Calculated properties

DFT (PBEsol) predicts that GaIn₃As₃Sb (space group P3m1) has a formation energy per atom of -0.1 eV per atom. DFT (PBEsol) gives CsPbCl3 (space group Cmcm) a formation energy per atom of -1.6 eV per atom. LAK predicts that RuPtCuAl₃ (space group I4/mmm) (remark: doubtful: it includes the strain energy of another functional's geometry) has a formation energy per atom of -0.7 eV per atom. r2SCAN+rVV10 predicts that AgInSn (space group P6₃mc) has a formation energy per atom of 0.1 eV per atom. hybrid DFT (HSE06) predicts that ScZn3AlO6 (space group R3m) (remark: doubtful: it includes the strain energy of another functional's geometry) has a formation energy per atom of -2.4 eV per atom. DFT (r2SCAN) gives AgSc₂In (space group P4/mmm) a formation energy per atom of -0.4 eV per atom. r2SCAN+rVV10 gives Sn₂Cd₂STe₂Se (space group Pm) a formation energy per atom of -0.4 eV per atom. SevenNet-0 (machine-learned potential) gives Be2Zn3CdTe6 (space group P1) a formation energy per atom of -0.4 eV per atom. DFT (PBEsol) gives strontium metatantalate (space group P-31m) a formation energy per atom of -3.1 eV per atom. DFT (r2SCAN) predicts that Mo₂IrRu₅Al₄ (space group I4/mmm) has a formation energy per atom of -0.6 eV per atom. DFT (r2SCAN) gives Y₂ScGaN₄ (space group Pmmm) a formation energy per atom of -1.4 eV per atom. r2SCAN+SOC predicts that Ba₂RhCu₂ (space group R-3m) has a formation energy per atom of -0.1 eV per atom. SevenNet-0 (machine-learned potential) predicts that Sc₃NiAl₅ (space group P-62m) has a formation energy per atom of -0.6 eV per atom. DFT (PBEsol) gives Ba₃S₂Se (space group P-3m1) a formation energy per atom of -2.1 eV per atom. hybrid DFT (HSE06) gives Cu3In3SiSe8 (space group P-4) a formation energy per atom of -0.6 eV per atom. r2SCAN+SOC predicts that Sr₂Zn₃Al (space group P-6m2) has a formation energy per atom of -0.2 eV per atom. HSE06+D3(BJ) predicts that CN₂OS₂ (space group P2₁2₁2₁) has a formation energy per atom of 0.2 eV per atom. r2SCAN+SOC gives LiZn₂GaMg (space group I-4m2) a formation energy per atom of 0.0 eV per atom. hybrid DFT (HSE06) gives Ca₃Zn₂P₄ (space group C2/m) a formation energy per atom of -0.9 eV per atom. DFT (PBEsol) predicts that PbSi3CGe3 (space group R3m) has a formation energy per atom of 0.3 eV per atom. AM05 predicts that MgCuZn₂Se₄ (space group I-42m) (remark: doubtful: it includes the strain energy of another functional's geometry) has a formation energy per atom of -0.6 eV per atom. rVV10 predicts that Bi₂GeSb₂Te₇ (space group P-3m1) has a formation energy per atom of -0.2 eV per atom. PET-OMAD-S+D3(BJ) (machine-learned potential) gives aluminum thiophosphate (space group I-4) a formation energy per atom of -0.7 eV per atom. SOGGA gives La₂AuCuGe₂ (space group P-6m2) a formation energy per atom of -0.8 eV per atom. DFT (r2SCAN) gives Ba₂PtSe (space group R-3m) a formation energy per atom of -1.6 eV per atom. DFT (LDA) predicts that Zr₂PdCu₃In₂ (space group P-4m2) (remark: doubtful: it includes the strain energy of another functional's geometry) has a formation energy per atom of -0.4 eV per atom. RPA@r2SCAN gives Zr₂S (space group P-3m1) a formation energy per atom of -1.3 eV per atom. DFT (LDA) gives BiNO₂F₆ (space group Cmmm) (remark: doubtful: it includes the strain energy of another functional's geometry) a formation energy per atom of -1.5 eV per atom. MACE-MPA-0 (machine-learned potential) gives Hg₂MgZn₃S₆ (space group Cm) a formation energy per atom of -0.7 eV per atom. LAK predicts that BaPt (space group R-3m) has a formation energy per atom of -0.8 eV per atom. MS2 predicts that Cs₂CdSnI₆ (space group Fm-3m) (remark: doubtful: it includes the strain energy of another functional's geometry) has a formation energy per atom of -1.1 eV per atom. r2SCAN+D3(BJ) gives HfZr₃S₂Se₄Te₂ (space group Cm) a formation energy per atom of -1.5 eV per atom.